Computed values

beryllium cobalt oxide (BeCoO₃) [R3m] by r²SCAN → magnetization M 0.20 μB/atom
strontium indium selenide (SrIn₂Se₄) [Cccm] by r²SCAN → calculated density 5.04 g/cm^3, E_hull (compound itself excluded from the hull) 10 meV per atom, cohesion energy 3.59 eV/atom